{"formula": "MoF5* dissociation into MoF4* and F* on the Si-terminated (112) surface of tetragonal MoSi2 with 19.4 preadsorbed Mo atoms per nm²", "case": "1.24 nm² surface supercell", "xc": "harmonic transition-state theory on r2SCAN+rVV10//rev-vdW-DF2", "remark": "the same calculation in rev-vdW-DF2 missed its lab check on clean surfaces' barriers; the surface itself rearranges; an adsorbed state may be short-lived; it may split as it lands; the barrier may be far too high, as the top wasn't joined to the reactant; no saddle, as the path falls straight to the products; may be too fast, as any rise to the separated fragments isn't counted; further bonds break past the saddle", "log10 of the forward rate coefficient in s⁻¹ at 200 °C": 9.1, "log10 of the forward rate coefficient in s⁻¹ at 300 °C": 9.8, "log10 of the forward rate coefficient in s⁻¹ at 400 °C": 10.4}
{"formula": "the reaction MoO2Br2* + Al* → MoO2Br* + AlBr* on Mo(321) precovered with 5.4 Al per nm²", "case": "1.11 nm² cell", "xc": "rev-vdW-DF2", "remark": "this method missed its lab check on clean surfaces' barriers; it may split as it lands", "Ea relative to separately adsorbed reactants [eV]": 0.32}
{"formula": "non-crystalline In-Ga oxide of metal composition In:Ga = 1:5", "case": "nearest metal to an H on metal at an O vacancy holding two H (charge 0)", "xc": "HSE06 on r2SCAN geometries", "remark": "such values missed their lab check; a learned potential made the glass; some sites include a lasting rearrangement of the glass", "average absolute value of e²qQ/h (C_Q) for ⁷¹Ga at 16 such sites occupied by gallium [MHz]": 22.8, "lower end of the range of unsigned ⁷¹Ga quadrupole couplings C_Q at 16 such gallium sites [MHz]": 10.8, "maximum magnitude of C_Q(⁷¹Ga) over 16 such Ga sites [MHz]": 35.1, "1σ scatter in the magnitude of C_Q(⁷¹Ga) over 16 sites occupied by Ga [MHz]": 7.6, "mean absolute ⁷¹Ga quadrupolar coupling constant C_Q for the 5 GaO_3H_1 sites [MHz]": 24.3, "mean absolute ⁷¹Ga quadrupolar coupling constant C_Q for the 10 GaO_4H_1 sites [MHz]": 21.0}
{"formula": "TaBr5(g) + (5/3) (CH3)3CNH2(g) ⟶ TaN(s) + (5/3) CH3C(CH2)CH3(g) + (1/3) N2(g) + 5 HBr(g)", "xc": "optB88-vdW//rev-vdW-DF2", "remark": "this method missed its lab check, putting depositions too far uphill", "ΔEel for the reaction [eV]": 4.01, "free energy change of the reaction at 200 °C, 1 bar of each gas [eV]": 0.43, "free energy change of the reaction at 300 °C, 1 bar of each gas [eV]": -0.16, "free energy change of the reaction at 400 °C, 1 bar of each gas [eV]": -0.76}
{"formula": "interstitial In near the interface of amorphous HfO2 on amorphous In3GaZn2O8", "case": "5.3 Å into the amorphous HfO2 from interface 1, bonded to 6 O at charge +3, bonded to 1 Hf + 4 O at charge +1", "xc": "HISS", "remark": "one site in one model; shallow levels aren't counted; includes a wider rearrangement of the stack; the defect moves or rebonds away from this site; its depth differs with its charge", "equilibrium charge state for EF = E_VBM of a-In3GaZn2O8 [e]": 3, "thermodynamically stable charge state for EF at the a-In3GaZn2O8 CBM [e]": 1}
{"formula": "gas-phase dissociative electron attachment e⁻ + YCl2(NHtBu) → YCl2⁻ + NHtBu", "xc": "PBE0-D3(BJ)//ωB97X-D3(BJ)", "remark": "not checked against measurements", "Eth (thermochemical, 0 K) [eV]": 2.63}
{"formula": "HCl* → Cl* + H*, NiSi(111), Ni/Si-terminated, 6.9 Cl·nm⁻² pre-adsorbed", "case": "1.16 nm² surface supercell", "xc": "RPBE//rev-vdW-DF2", "TS energy vs. gas-phase reactant [eV]": 1.06, "transition-state destabilization relative to the clean surface, both energies referenced to the gas (positive = less stable) [eV]": 0.88}
{"formula": "polar o-ZrO2 co-doped on the cation sublattice with Si (3.12%) and Ti (3.12%)", "case": "cell and ions relaxed to zero stress, single Zr30SiTiO64 SQS cell", "xc": "r2SCAN+rVV10", "remark": "the polar phase is strongly distorted", "crystal volume per cation-sublattice site [Å^3]": 33.90, "⟨δ_polar⟩ of the anions from fluorite sites [Å]": 0.176}
{"formula": "wz-Al0.67Sc0.33N:Mg,Si with 2.08% Mg and 2.08% Si as percentages of all cation sites", "case": "zero stress, single Al30Sc16SiMgN48 SQS, lowest-energy unconstrained switching path found, 48 f.u. reversed", "xc": "r2SCAN+rVV10", "remark": "not checked against measurements", "ferroelectric switching energy barrier [meV per formula unit]": 60.6}
{"formula": "non-crystalline In–Ga–Zn oxide with [In]:[Ga]:[Zn] = 1:4:1", "case": "Ga atom (bonded to 4 O at 1.80 to 1.94 Å), pristine, quenched model 7", "xc": "r2SCAN with semicore states", "remark": "such values missed their lab check; a learned potential made the glass", "⁷¹Ga NMR quadrupolar coupling parameter C_Q [MHz]": -26.2}
{"formula": "wurtzite GaN", "sg": "P63mc, no. 186", "case": "scandium replacing gallium complexed with a nitrogen vacancy, charge +2, spin 1/2, about Cs symmetry, nucleus: Ga with 4 N at 1.92 to 1.98 Å, 6.35 Å from the atom with the most spin, mean of 2 alike", "xc": "PBEsol on HSE06 geometries", "⁶⁹Ga quadrupolar coupling constant CQ [MHz]": 13.0, "integrated spin magnetization in the atom's Voronoi volume [electrons]": 0.004}
{"formula": "a free-standing (0001) film of 7 cation layers cut from α (corundum, R-3c) Al2O3", "case": "indexed on a 4.8 × 4.8 × 13.0 Å cell, 2×2 cell, bare, doped with 2 Ca for Al and 1 O vacancy per 78 Å² cell, dopants in the outermost cation layer", "xc": "r2SCAN+rVV10", "remark": "not checked against measurements", "average effective coordination number of Ca": 5.25, "average nearest-neighbor bond length of Ca [Å]": 2.426, "average Bader effective charge of Ca [e]": 1.64, "distance between the two closest Ca atoms [Å]": 5.24, "minimum distance between Ca and the oxygen vacancy [Å]": 1.88, "average change in bond vectors far from the dopants [Å]": 0.01}
{"formula": "gas-phase ligand-exchange TS for SiBr4 + BCl3 → SiBr3Cl + BBrCl2", "case": "singlet PES", "xc": "ωB97X-D3(BJ)", "distance between the Si and Br atoms of the bond being broken [Å]": 2.49, "Mayer bond order of the breaking Si–Br bond": 0.69, "distance between the B and Cl atoms of the bond being broken [Å]": 1.95, "Mayer bond order of the breaking B–Cl bond": 0.82, "distance between the Si and Cl atoms of the bond being made [Å]": 2.32, "Mayer bond order of the incipient Si···Cl bond": 0.69}
{"formula": "ScI3 on Al/Sc-terminated Al3Sc(111) with 3.4 preadsorbed CH3CH(CH2)CH3 per nm²", "case": "1.16 nm² surface supercell", "xc": "rev-vdW-DF2", "remark": "this method missed its lab check on clean surfaces; the layer rearranges into a higher form than its reference, and a lower one may exist", "adsorption energy, with more negative values meaning stronger binding [eV]": -1.14, "ΔΔE_ads vs. clean surface (positive = weaker binding) [eV]": 2.46}
{"formula": "Hf-on-Si substitution near the interface between an orthorhombic Hf0.5Zr0.5O2(100) overlayer and amorphous SiO2", "case": "interface 2, depth 2.1 Å into a-SiO2, 4 oxygen neighbors", "xc": "TASK", "remark": "one site in one model; includes a wider rearrangement of the stack; involves a charge at which the stack's own anions bond to each other; not converged with the cell's size; its depth differs with its charge; the same calculation in HSE06 missed its lab check", "trap level Et(+4/+2) referenced to EV of orthorhombic Hf0.5Zr0.5O2 [eV]": 1.02, "trap level Et(+2/0) referenced to EV of orthorhombic Hf0.5Zr0.5O2 [eV]": 1.15}
{"formula": "amorphous In-Zn oxide (In:Zn = 1:2)", "case": "Zn atom (bonded to 4 O; 3.94 Å from the defect) at an O vacancy holding one H (charge +1; as H on metal; the missing O was bonded to 2 In and 2 Zn; nearest metals Zn at 1.9 Å, In at 2.0 Å, Zn at 2.3 Å, In at 2.4 Å and Zn at 3.3 Å)", "xc": "r2SCAN", "remark": "not checked against measurements; a learned potential made the glass; without the cell's charged background, about 0.2 eV higher per unit of positive charge; with the core hole its sign may differ", "initial-state zinc 1s core-electron binding energy minus its mean value in the film without defects [eV]": -0.39, "Zn 1s BE shift (initial state only, same atom, defective minus pristine) [eV]": -0.09}
{"formula": "the reaction Ir(EtCp)(chd)* → Ir(cyclo[C(CHCH3)CHCHCHCH])(chd)* + H* on Ir(211) precovered with 1.6 (EtCp) per nm²", "case": "1.82 nm² cell, chd: 1,3-cyclohexadiene", "xc": "optB88-vdW//rev-vdW-DF2", "remark": "the same calculation in rev-vdW-DF2 missed its lab check on clean surfaces' barriers; an adsorbate's ring lies on the surface, and has nearly left its metal", "reaction barrier measured from the adsorbed reactant [eV]": 0.98}
{"formula": "[Ce(C2H5NO2)2(OH)2(H2O)4]²⁺ in aqueous solution", "case": "dodecahedral, singlet, ligand bound by 2 carboxyl O, protonated at amine N ×2; ligand, in any protonation state: glycinate", "xc": "ωB97M-V/SMD//B3LYP-D4 with no outer waters", "WBI_min(Ce–O_carboxyl)": 0.46, "greatest Wiberg BO of any Ce–O(carboxy) bond": 0.47, "WBI_min(Ce–OH)": 1.14, "Ce–OH Wiberg bond order (highest value)": 1.17, "lowest Ce–OH2 Wiberg bond index": 0.24, "maximum Ce–OH₂ Wiberg bond index": 0.32}
{"formula": "hydroxyl-covered wurtzite-type ZnO(0001) bearing 5.6 bridge-bonded OH groups per square nanometer", "case": "surface Zn atom (bonded to 4 O, and to O of the adsorbate; 1.2 Å below the adsorbate-free surface's top heavy atom; one of 2 alike) beside intact adsorbed hexafluoroacetylacetone (enol), at a coverage of 0.92/nm²", "xc": "HSE06 ΔSCF on r2SCAN+rVV10 geometries", "remark": "its lab check passed, but had no case like this; the slab has an unscreened polarization field; the slab's own field lowers the top's lines by roughly 0.2 eV against the substrate's; a bond of the surface opens", "ΔBE(Zn 2p3/2) vs. the substrate peak [eV]": 0.23}
{"formula": "O vacancy with added H near the amorphous HfO2/amorphous Al2O3 interface", "case": "5.0 angstroms inside the Al2O3 (amorphous) from interface 1", "xc": "HSE06", "remark": "one site in one model; the defect moves or rebonds away from this site; an unsure charge correction; a lower structure may be missing; the passivant doesn't stay bonded at the defect; includes a wider rearrangement of the stack; its depth differs with its charge; not checked against measurements", "reaction energy of passivation with H2 as the atomic reservoir, EF at midgap of amorphous HfO2 (negative if exothermic) [eV]": -0.24}
{"formula": "Cd-doped wurtzite ZnO with Cd on 25% of cation sites", "case": "(0001)-oriented film at -1% epitaxial strain, biaxial, one Zn36Cd12O48 special quasirandom structure, uniform switching through the hexagonal layered (h-BN-type) phase", "xc": "r2SCAN+rVV10", "VTS per cation [Å^3]": 22.00, "saddle-point c/a ratio": 1.432, "theoretical bandgap (at the transition state) [eV]": 1.21}
{"formula": "gas-phase dissociative ionization e⁻ + YH(OiPr)2 → Y(OiPr)2 + H⁺ + 2 e⁻", "xc": "PBE0-D3(BJ)//ωB97X-D3(BJ)", "remark": "not checked against measurements", "Eth (thermochemical, 0 K) [eV]": 16.37}
{"formula": "one Sc atom on free-standing monolayer 1H-WSe2 with O in place of one Se of the upper face", "case": "at the transition state for passing through", "xc": "r2SCAN+rVV10", "height above the mid-plane of the sheet [Å]": -0.86, "Bader charge of Sc [e]": 1.50, "μ_Sc (Hirshfeld) [μ_B]": 0.22, "total magnetization [μ_B]": 1, "nearest-neighbor Sc–Se distance [Å]": 2.37, "nearest-neighbor Sc–W distance [Å]": 2.58}
{"formula": "bare Al(111)", "case": "F atom (in F4W; bonded to W, and to Al of the surface; one of 3 alike) of the adsorbed product of the step WF5* → WF4* + F* (earlier: WF6 dissociates at its bond to F), coverage 0.91 per nm²", "xc": "r2SCAN ΔSCF on r2SCAN+rVV10 geometries", "remark": "not checked against measurements; not fully relaxed in its magnetic state; may be in another magnetic state; the product may have lower forms", "F 1s binding energy shift relative to F bonded to W in gas-phase WF6 (work function of the adsorbate-free surface added) [eV]": -3.89, "F 1s BE shift, initial-state part (adsorbate-free surface WF added, reference: F bonded to W in gas-phase WF6) [eV]": -0.79, "F 1s BE shift due to final-state effects, referenced to F bound to W in WF6 vapor (WF of the adsorbate-free surface added to the BE) [eV]": -3.10}
{"formula": "near-interface C_Si defect in SiO2/4H-SiC(11-20)", "case": "a-SiO2 side, 2.0 Å from interface 2, local coordination 1 C + 3 O", "xc": "HSE06", "remark": "one site in one model; one charge is only metastable; includes a wider rearrangement of the stack; its depth differs with its charge; this method missed its lab check; includes rebonding", "vertical charge transition level (charge +2 to +1) above the valence-band maximum of 4H-SiC [eV]": 2.77, "reorganization energy in the final charge state, q = +2 → +1 [eV]": 3.10, "mass-weighted structural difference between the equilibrium geometries in charge states +2 and +1 [amu^½ Å]": 11.8}
{"formula": "α-cristobalite SiO2(101) with a single-silanol surface concentration of 4.9 × 10¹⁴ cm⁻²", "case": "reaction Mg-O-H* + SiH3(NiPr2) → Mg-O-SiH3* + HNiPr2 (next cycle's ligand exchange; following O-H* + MgCp2 → O-Mg(C5H5)* + CpH and then O-Mg(C5H5)* + H2O → O-Mg(OH)* + CpH; the grafted Mg is bonded to two O and one OH of the surface), 1.63 nm² surface cell", "xc": "transition-state theory on HSE06-D3(BJ)//r2SCAN+rVV10", "remark": "r2SCAN+rVV10 missed its lab check on barriers; a higher saddle may lie on the way; the reference surface relaxed to a lower form; the starting fragment isn't quite the equation's; the surface rearranged as it relaxed", "log10 of the rate constant (s⁻¹) for reaction from the adsorbed state at 100 °C": 4.0, "log10 of the rate constant (s⁻¹) for reaction from the adsorbed state at 200 °C": 5.7, "log10 of the rate constant (s⁻¹) for reaction from the adsorbed state at 300 °C": 6.8, "log10 of the rate constant (s⁻¹) for reaction from the adsorbed state at 400 °C": 7.6}
{"formula": "single interstitial Ir atom in a-Na2Si2O5", "case": "in the 0 charge state, mean over the most stable site of each cell", "xc": "r2SCAN+rVV10 on r2SCAN geometries", "remark": "not checked against measurements; a learned potential made the glass", "formation energy in the Ir-rich limit (bulk Ir reference) [eV]": 3.87, "solution energy relative to an isolated Ir atom [eV]": -3.71}
{"formula": "V_P near the HfO2/InP(001) interface with In termination", "case": "2.0 Å into the InP from interface 2, the lower cation-terminated (001) face of InP against HfO2, at a site bonded to 4 In", "xc": "HSE06", "remark": "one site in one model; a metastable level; this method missed its lab check", "optical (vertical) defect level for charge +3 → +2, referenced to the valence band edge of InP [eV]": 1.18, "reorganization energy in the final charge state, q = +3 → +2 [eV]": 0.55, "optical (vertical) defect level for charge +2 → +3, referenced to the valence band edge of InP [eV]": -0.02, "reorganization energy in the final charge state, q = +2 → +3 [eV]": 0.65, "mass-weighted structural difference between the equilibrium geometries in charge states +3 and +2 [amu^½ Å]": 7.6}
{"formula": "a Si vacancy near the interface of SiO2 on Si0.5Ge0.5(001) strained to Si", "case": "4.9 Å into the Si0.5Ge0.5 from interface 1, at a site bonded to 2 Ge + 2 Si, Fermi level at the VBM of Si0.5Ge0.5, against Si", "xc": "r2SCAN", "remark": "one site in one model; not checked against measurements", "formation energy, charge state +1 [eV]": 3.67}
{"formula": "europium-doped ZrO2 in the polar Pca2_1 phase, Eu on 12.5% of cation sites with compensating V_O on 3.12% of O sites", "case": "cell and ions relaxed to zero stress, single Zr28Eu4O62 SQS cell", "xc": "r2SCAN+rVV10", "remark": "a more distorted form of the stress-free polar phase is lower", "mean qB(Eu) [e]": 2.22, "mean qB(Zr) [e]": 2.68, "mean qB(O) [e]": -1.35}
{"formula": "TiN(001)/m-ZrO2(010)/TiN(001) stack with 5.5 extra O atoms per nm²", "case": "Ti atom (bonded to 1 O at 1.98 Å and 5 N at 2.03 to 2.18 Å; 2.9 Å from the defect's centre; in the electrode's outer plane) at N on O's site (0.7 Å outside the electrode's outer plane) in a stack", "xc": "r2SCAN ΔSCF", "remark": "atoms' shifts narrowly missed their lab check; one small model of the interface; includes a wider rearrangement of the stack; atoms move off their sites", "EB(Ti 2p, with defect) − EB(Ti 2p, same atom without defect) [eV]": -0.56}
{"formula": "stibnite Sb2S3", "sg": "Pnma, no. 62", "case": "fluorine in an interstitial position", "xc": "r2SCAN+rVV10 with HSE06 band edges", "remark": "a lower state may be missing; the guest may have taken a host atom's site", "charge-state transition level (3+/1+) referenced to the VBM [eV]": 0.51, "charge-state transition level (3+/1+) under the CBM [eV]": 1.32}